a-Al2O3 with F coverage of 7.2 nm⁻², Cl atom (bonded to Al of the surface) of reacted SiHCl3 (split into Cl2HSi (on O) and Cl (on Al)), 0.90 nm⁻² coverage
functional: r²SCAN ΔSCF on r²SCAN+rVV10 geometries
remark: not checked against measurements; one small patch, and a learned potential made the glass; the surface is metastable, as it has a lower form; other products may be lower
ΔBE(Cl 2p3/2) vs. Cl bonded to Si in SiHCl3(g): -1.89 eV
Cl 2p3/2 binding-energy shift excluding final-state relaxation, relative to Cl bound to Si in gaseous SiHCl3: -1.20 eV
core-hole screening part of the Cl 2p3/2 CLS relative to Cl bonded to Si in an isolated SiHCl3 molecule: -0.69 eV

p(2×2)-O/Ir(111) (0.25 ML, fcc hollow), Cl atom (in Cl4Mo; bonded to Mo, and to Ir of the surface; Cl-Mo 2.81 Å, Cl-surface Ir 2.40 Å) of reacted MoCl5 (split into Cl4Mo (on Ir and O) and Cl (on Ir)), 0.98 nm⁻² coverage
functional: RPBE ΔSCF on r²SCAN+rVV10 geometries
remark: not checked against measurements; other products may be lower
ΔBE(Cl 2p3/2) vs. Cl bonded to H in HCl(g) (adsorbate-free surface work function Φ added): -4.32 eV

hydroxylated (-111) surface of monoclinic HfO2 with 2.3 terminal and 2.3 bridging OH groups per nm², Cl atom (bonded to Hf of the surface) of intact adsorbed SiH3Cl, 0.76 nm⁻² coverage
functional: r²SCAN ΔSCF on r²SCAN+rVV10 geometries
remark: not checked against measurements; partly dissociated, with a bond stretched by over 18%; at best metastable, as a reacted form is lower
ΔBE(Cl 2p3/2) vs. Cl bonded to Si in SiH3Cl(g): -2.87 eV
Cl 2p3/2 binding-energy shift excluding final-state relaxation, relative to Cl bound to Si in gaseous SiH3Cl: -1.01 eV
core-hole screening part of the Cl 2p3/2 CLS relative to Cl bonded to Si in an isolated SiH3Cl molecule: -1.86 eV

AlN(10-10) (clean surface), Cl atom (in Cl3Ti; bonded to Ti) of the adsorbed product of the step TiCl4 → TiCl3* + Cl*, 1.08 nm⁻² coverage
functional: r²SCAN ΔSCF on r²SCAN+rVV10 geometries
remark: not checked against measurements; the product may have lower forms
ΔBE(Cl 2p3/2) vs. Cl bonded to Ti in TiCl4(g): -3.07 eV
Cl 2p3/2 binding-energy shift excluding final-state relaxation, relative to Cl bound to Ti in gaseous TiCl4: -1.81 eV
core-hole screening part of the Cl 2p3/2 CLS relative to Cl bonded to Ti in an isolated TiCl4 molecule: -1.26 eV